Simulation summary

crystal	symmetry	case	theory	remark	result	experiment
MoPtSi	F-43m	-	r2SCAN	-	density of states within about 0.2 eV of the Fermi level 1.308 states/eV per atom; mean Fermi velocity 2.372 10⁵ m/s	-
C4Nb3Ta	C2/m	-	PBE	-	density of states within about 0.2 eV of the Fermi level 0.362 states/eV per atom	-
VMoS4	P-6m2	-	r2SCAN+rVV10	-	density of states within about 0.2 eV of the Fermi level 0.134 states/eV per atom; spin polarisation near the Fermi level -53.35 %; largest spin moment on one atom 0.965 μB	-
YAg2	I4/mmm	+2.25% shear strain between [110] and [001]	AM05	-	density of states within about 0.2 eV of the Fermi level 0.428 states/eV per atom; mean Fermi velocity 5.573 10⁵ m/s	-
CuF4P	Cmmm	P = 8 GPa	PBE	-	density of states within about 0.2 eV of the Fermi level 0.405 states/eV per atom; spin polarisation near the Fermi level -57.16 %; largest spin moment on one atom 0.131 μB	-
AlBr2Pb2Pd3	Imm2	-	LDA	doubtful: the k-mesh, or the interpolation on it, may be too coarse	density of states within about 0.2 eV of the Fermi level 0.352 states/eV per atom	-
AsGaInN	R3m	+2.4% (0001) biaxial strain, out-of-plane dimension fixed	PBEsol	-	density of states within about 0.2 eV of the Fermi level 0.281 states/eV per atom	-
Ir2MoRh	P3m1	at the lattice parameters of MoRhCo2	vdW-DF-cx	-	density of states within about 0.2 eV of the Fermi level 0.733 states/eV per atom; mean Fermi velocity 5.364 10⁵ m/s	-
face-centered cubic Pt	-	-	RPBE	-	density of states within about 0.2 eV of the Fermi level 1.944 states/eV per atom; mean Fermi velocity 3.945 10⁵ m/s; shear modulus (Hill average) 50.72 GPa; Young's modulus (Hill average) 141.7 GPa; elastic constant C11 280.7 GPa; elastic constant C12 201.8 GPa	shear modulus = 60.9 GPa (fcc, 298 K, annealed), Young's modulus = 170 GPa (fcc, 293 K), C11 = 346.7 GPa (single crystal, 300 K), C12 = 251 GPa (cubic, single crystal, 298 K)
A15 Mo3Ge	Pm-3n	-	LDA	-	density of states within about 0.2 eV of the Fermi level 0.462 states/eV per atom	-
alpha-Sn	-	-	LDA	-	density of states within about 0.2 eV of the Fermi level 0.088 states/eV per atom	-
3C-Ag	-	-	rSCAN	-	density of states within about 0.2 eV of the Fermi level 0.251 states/eV per atom; mean Fermi velocity 14.89 10⁵ m/s	-
N2NbZr	P-6m2	-	PW91	-	density of states within about 0.2 eV of the Fermi level 0.395 states/eV per atom; mean Fermi velocity 4.156 10⁵ m/s	-
O6RuSr2Ti	I4/m	+1.6% (001) biaxial strain	LDA	-	density of states within about 0.2 eV of the Fermi level 0.388 states/eV per atom; spin polarisation near the Fermi level -26.94 %; largest spin moment on one atom 1.131 μB	-
CCrN3Ti3	Cm	under uniaxial strain of -2% in the [001] direction	r2SCAN	-	density of states within about 0.2 eV of the Fermi level 0.285 states/eV per atom; spin polarisation near the Fermi level -34.82 %; largest spin moment on one atom 2.043 μB; energy relative to the unstrained cell 5.780 meV/atom; uniaxial stress, positive in tension -9.918 GPa	-
FeMn5Sn2	Amm2	+2.4% (010) biaxial strain, out-of-plane dimension fixed	r2SCAN	-	density of states within about 0.2 eV of the Fermi level 0.809 states/eV per atom; spin polarisation near the Fermi level -29.87 %; largest spin moment on one atom 3.312 μB	-